Calculated properties

| Crystal | Symmetry | System | Method | Remark | Result |
|---|---|---|---|---|---|
| zinc-blende ZnSe | F4̄3m | germanium incorporated on the zinc sublattice (Ge_{Zn}), net spin moment: 0 μB for charge +2, 1 μB for charge +1 | r²SCAN | this method missed its lab check | trap level E_t − E_v (2+/+) 0.66 eV; trap depth E_c − E_t (2+/+) 1.21 eV |
| m-HfO₂ | - | carbon interstitial (Cᵢ) | r²SCAN with HSE06 band edges | a lower state may be missing; the host's gap may be too narrow | trap level E_t − E_v (0/2−) 3.56 eV; trap depth E_c − E_t (0/2−) 2.12 eV |
| cubic diamond (C) | - | substitutional silver impurity (Ag_{C}), net spin moment: 2 μB for charge -1, 1 μB for charge -2 | DD-r²SCAN | the spin is unsure | trap level E_t − E_v (−/2−) 4.58 eV; trap depth E_c − E_t (−/2−) 1.01 eV |
| Pb2ZrTiO6 | R3m | Ag on Zr's site | r²SCAN with HSE06 band edges | less sure for a partly filled d or f shell; the host's gap is unsure | trap level E_t − E_v (2−/3−) 1.24 eV; trap depth E_c − E_t (2−/3−) 2.64 eV |
| an extra Ni atom in amorphous LaAlO3 | - | mean over cells' lowest sites | r²SCAN | not checked against measurements; a learned potential made the glass; charge or spin leaves the guest in some cells | trap level E_t − E_v (0/−) 3.88 eV |
| 4H-SiC | P63mc | Ti on Si's site next to interstitial C, in its lowest form at each charge | DD-r²SCAN | not checked against measurements | trap level E_t − E_v (0/−) 2.32 eV; ∂(ε(0/-1) − E_VBM)/∂P 12 meV/GPa; linear pressure coefficient of E_CBM − ε(0/-1) -9 meV/GPa |
| 3C-GaP | - | native gallium interstitial (Gaᵢ), net spin moment: 1 μB for charge 0, 0 μB for charge -1 | DD-r²SCAN | one charge is never the lowest (negative U) | trap level E_t − E_v (0/−) 1.68 eV; trap depth E_c − E_t (0/−) 0.68 eV |
| wurtzite GaN | P63mc | Fe on Ga's site next to In on Ga's site, net spin 5 μB at charge 0 and 4 μB at charge -1, in a metastable form at charge -1 | HSE06 | - | trap level E_t − E_v (0/−) 2.74 eV; trap depth E_c − E_t (0/−) 0.47 eV |
| monoclinic ZrO₂ | P2₁/c | titanium incorporated on the zirconium sublattice (Ti_{Zr}), net spin moment: 1 μB for charge -1, 2 μB for charge -2 | DD-r²SCAN | - | trap level E_t − E_v (−/2−) 5.45 eV; trap depth E_c − E_t (−/2−) 0.56 eV |
| diamond-cubic Ge | - | substitutional molybdenum impurity (Mo_{Ge}), most stable configuration of each charge state | HSE06 | the spin is unsure | trap level E_t − E_v (0/−) 0.72 eV; ∂(ε(0/-1) − E_VBM)/∂P -4 meV/GPa; linear pressure coefficient of E_CBM − ε(0/-1) 55 meV/GPa |
| ZrHfO₄ | Pc | scandium incorporated on the hafnium sublattice (Sc_{Hf}), net spin moment: 2 μB for charge +1, 1 μB for charge 0 | HISS | the same atoms are lower as another defect; the host itself traps this carrier about as well; this method missed its lab check | trap level E_t − E_v (+/0) 1.03 eV; trap depth E_c − E_t (+/0) 5.46 eV |
| Al₇BN₈ | Cm | molybdenum interstitial (Moᵢ), ordered phase of the alloy | DD-RSH-CAM | a lower state may be missing; less sure for a partly filled d or f shell; an unsure finite-size correction; this method missed its lab check | trap level E_t − E_v (5+/3+) 1.56 eV; trap depth E_c − E_t (5+/3+) 4.34 eV |
| wurtzite AlN | - | native aluminum interstitial (Alᵢ), M_tot = 0 μ_B at q = +3, M_tot = 1 μ_B at q = +2, metastable state at q = +2 | r²SCAN | one charge is never the lowest (negative U); this method missed its lab check | trap level E_t − E_v (3+/2+) 3.13 eV; trap depth E_c − E_t (3+/2+) 1.77 eV |
| zinc-blende GaAs | F-43m | Cu on Ga's site next to S on As's site, in its lowest form at each charge | DD-r²SCAN | - | trap level E_t − E_v (0/−) 0.30 eV; ∂(ε(0/-1) − E_VBM)/∂P -4 meV/GPa; linear pressure coefficient of E_CBM − ε(0/-1) 118 meV/GPa |
| sinoite (Si₂N₂O) | - | phosphorus incorporated on the silicon sublattice (P_{Si}), M_tot = 1 μ_B at q = -2, M_tot = 0 μ_B at q = -3, metastable state at q = -2 | r²SCAN | it has rearranged away from the named sites; one charge is never the lowest (negative U); this method missed its lab check | trap level E_t − E_v (2−/3−) 4.97 eV; trap depth E_c − E_t (2−/3−) 0.66 eV |
| Al₃InAs₄ | P4̄3m | hafnium incorporated on the aluminum sublattice (Hf_{Al}), ordered phase of the alloy | HSE06 | spin-orbit coupling matters here, and is left out; less sure for a partly filled d or f shell; this method missed its lab check | trap level E_t − E_v (+/0) 1.64 eV; trap depth E_c − E_t (+/0) 0.51 eV |
| wurtzite BeO | - | boron incorporated on the beryllium sublattice (B_{Be}), M_tot = 0 μ_B at q = -3, M_tot = 1 μ_B at q = -4, metastable state at q = -3 | HISS | the same atoms are lower as another defect; an unsure charge correction; this method missed its lab check | trap level E_t − E_v (3−/4−) 9.09 eV; trap depth E_c − E_t (3−/4−) 1.76 eV |
| rutile SnO2 | P42/mnm | Sc on Sn's site | DD-RSH-CAM | less sure for a partly filled d or f shell; the carriers may be the host's own; a charge may not be stable; the host's gap may be too wide; this method missed its lab check | trap level E_t − E_v (+/0) 1.53 eV; trap depth E_c − E_t (+/0) 2.61 eV |
| stibnite Sb₂S₃ | Pnma | gold incorporated on the antimony sublattice (Au_{Sb}), Wyckoff position 4c, coordinated by 6 S at an average distance of 2.84 Å | r²SCAN+rVV10 with HSE06 band edges | spin-orbit coupling matters here, and is left out; less sure for a partly filled d or f shell; a charge may not be stable | trap level E_t − E_v (2+/0) 0.26 eV; trap depth E_c − E_t (2+/0) 1.57 eV |
| Cu2O | Pn-3m | Rh on Cu's site | HSE06 | spin-orbit coupling matters here, and is left out; less sure for a partly filled d or f shell | trap level E_t − E_v (+/0) 0.43 eV; trap depth E_c − E_t (+/0) 1.60 eV; trap level E_t − E_v (0/−) 1.52 eV; trap depth E_c − E_t (0/−) 0.51 eV |
| cubic SrTiO3 | Pm-3m | Ir on Ti's site | HSE06 | spin-orbit coupling matters here, and is left out; less sure for a partly filled d or f shell; the host's gap is unsure | trap level E_t − E_v (2+/+) 1.43 eV; trap depth E_c − E_t (2+/+) 1.90 eV |
| interstitial Mn in amorphous InGaZnO₄ | - | cell average, taking the minimum-energy configuration from each cell | r²SCAN | not checked against measurements; a learned potential made the glass | trap level E_t − E_v (4+/3+) 0.36 eV |
| beta-Si₃N₄ | - | carbon-vacancy pair (C_{Si}–V_{N}), 3-fold Si-coordinated N site, mean distance 1.73 Å, total magnetic moment 0 μB for q = +3 and 1 μB for q = +2 | HISS | one charge is never the lowest (negative U); this method missed its lab check | trap level E_t − E_v (3+/2+) 1.80 eV; trap depth E_c − E_t (3+/2+) 4.82 eV |
| zircon (ZrSiO₄) | - | indium incorporated on the silicon sublattice (In_{Si}) | HSE06 | a charge may not be stable; the carriers may be the host's own; the host's gap may be too narrow; not checked against measurements | trap level E_t − E_v (3+/2+) 0.29 eV; trap depth E_c − E_t (3+/2+) 6.17 eV |
| anatase TiO2 | I41/amd | Fe on Ti's site, net spin 4 μB at charge +2 and 3 μB at charge +1 | HISS | the same atoms are lower as another defect; the spin is unsure; the host itself traps this carrier about as well; this method missed its lab check | trap level E_t − E_v (2+/+) 1.26 eV; trap depth E_c − E_t (2+/+) 3.21 eV |
| zinc-blende GaSb | - | platinum incorporated on the gallium sublattice (Pt_{Ga}) | G0W0 from r²SCAN + r²SCAN+rVV10 relaxation energies | an unsure finite-size correction; spin-orbit coupling matters here, and is left out; less sure for a partly filled d or f shell; a charge may not be stable; not converged with the cell's size; not checked against measurements | trap level E_t − E_v (−/2−) 0.83 eV |
| rhombohedral LAO | R-3c, rhombohedral | Bi on the Al site, N↑ − N↓ equivalent to 1 μB at q = +1 and 0 μB at q = 0 | HISS | one charge is never the lowest (negative U); this method missed its lab check | trap level E_t − E_v (+/0) 3.43 eV; trap depth E_c − E_t (+/0) 2.73 eV |
| CdMg₃Te₄ | P4̄3m | niobium incorporated on the cadmium sublattice (Nb_{Cd}), ordered phase of the alloy | HSE06 | spin-orbit coupling matters here, and is left out; less sure for a partly filled d or f shell; the host's gap may be too narrow | trap level E_t − E_v (+/0) 1.85 eV; trap depth E_c − E_t (+/0) 0.90 eV |
| Al₂MgO₄ spinel | Fd3̄m | lithium incorporated on the aluminum sublattice (Li_{Al}) | DD-RSH-CAM | the host's gap may be too wide | trap level E_t − E_v (−/2−) 3.43 eV; trap depth E_c − E_t (−/2−) 5.81 eV |
| InAl3P4 | P-43m | Cu on In's site, an ordered alloy | G0W0 from r²SCAN + r²SCAN relaxation energies | less sure for a partly filled d or f shell; the host's gap may be too narrow; not converged with the cell's size; not checked against measurements | trap level E_t − E_v (−/2−) 1.43 eV |
| B-Ta₂O₅ | - | iron incorporated on the tantalum sublattice (Fe_{Ta}) | r²SCAN with HSE06 band edges | less sure for a partly filled d or f shell; a charge may not be stable; the host's gap is unsure; this method missed its lab check | trap level E_t − E_v (0/−) 1.62 eV; trap depth E_c − E_t (0/−) 3.12 eV; trap level E_t − E_v (−/2−) 1.62 eV; trap depth E_c − E_t (−/2−) 3.12 eV |
| h-BN | - | carbon incorporated on the boron sublattice (C_{B}), net spin moment: 1 μB for charge 0, 0 μB for charge -1 | DD-r²SCAN | - | trap level E_t − E_v (0/−) 6.12 eV; trap depth E_c − E_t (0/−) 0.62 eV |